Computed values

With r2SCAN meta-GGA, we obtain for Fe$_{3}$Co$_{4}$Ga (P4/mmm) a formation energy of -0.24 eV atom⁻¹. With DFT (PBEsol), we obtain for Sc3Mo4 (I4/mmm) a D$_{calc}$ of 6.80 g cm⁻³, an energy relative to competing phases of 14 meV per atom and a DOS at the Fermi level of 0.92 per eV per atom. Calculations on Mo2B3 (P63/mmc) with r2SCAN meta-GGA yield a volume per atom of 10.2 Å3/atom. Calculations on the half-Heusler VCoSb (110) surface with r2SCAN meta-GGA yield a surface energy of 1.24 J/m^2. With r2SCAN, harmonic, we obtain for YInS$_{3}$ (P2$_{1}$2$_{1}$2$_{1}$) (element: In) a lowest zone-centre optical mode frequency calculated with r2SCAN (negative if imaginary) of 53 1/cm, a highest zone-centre mode frequency from r²SCAN, neglecting LO–TO splitting of 329 1/cm, a r2SCAN minimum phonon frequency ω$_{min}$ over cell-doubling modes (< 0 if imaginary) of 39 1/cm, a phonon ω$_{min}$ (r2SCAN, negative if imaginary, else 0) of 0 1/cm, a maximum phonon frequency (r2SCAN) of 353 1/cm and a phonon DOS centroid (r2SCAN) of 186 1/cm. With r2SCAN+U, we obtain for NiVO$_{4}$ (C2/c) a formation energy of -1.70 eV atom⁻¹. With r2SCAN meta-GGA, we obtain for the Ca$_{3}$Ga$_{2}$P$_{4}$ (10$\bar{1}$) surface (C2/c) an E$_{vac}$ − E$_{VBM}$ of 4.13 eV. Calculations on Sc3MgRu2 (P4/mmm) with r2SCAN, from the optical spectrum yield a Drude plasma energy ħω_p of 4.68 eV.